Computed values

Crystal & Symmetry & Theory & Result \\
\hline
FrRb2As & Cmcm & r2SCAN+rVV10 & formation energy -0.38 eV/atom \\
K2CuCl3 & Pnma & r2SCAN+rVV10 & mean electron effective mass 0.44 m_e \\